Computed values

Task: estimate the rev-vdW-DF2 result for Nb(CH3)3Cl2* → Nb(CH3)3Cl* + Cl* on H-precovered, Si-terminated NbSi2(10-12) (9.8 H/nm²) (1.53 nm² cell) (remark: the saddle has no imaginary mode on a rigid slab; the surface itself rearranges; the layer rearranges into a higher form than its reference, and a lower one may exist).
Answer: Nb-Cl bond length in the transition state (breaking bond) 3.71 Å, Bader charge on the adsorbate in the transition state (net) -1.29 e and zero-point vibrational energy correction to the forward reaction barrier -0.04 eV